DFT results

an O vacancy with added H near the interface of amorphous HfO2 on amorphous InGa3Zn2O8, 5.8 Å into the amorphous HfO2 from interface 1 by hybrid DFT (HSE06) (remark: one site in one model) -> net spin moment of the cell at charge +1 0.00 μ_B, shortest bond length of the H atom, to Hf, charge state +1 2.029 Å, intrinsic atomic orbital (IAO) partial charge of H in charge state +1 -0.33 e
a free-standing (100) film of 8 cation layers cut from polar orthorhombic (Pca21) ZrO2, polar axis c, with 2 × (O replaced by 2 F) on each face per 26 Å² cell by r2SCAN+rVV10 (remark: not checked against measurements) -> avg. bond length (cation layer no. 1 from the surface, top/bottom avg.) 2.094 Å, avg. bond length (cation layer no. 2 from the surface, top/bottom avg.) 2.151 Å, avg. bond length (cation layer no. 3 from the surface, top/bottom avg.) 2.148 Å, avg. bond length (cation layer no. 4 from the surface, top/bottom avg.) 2.148 Å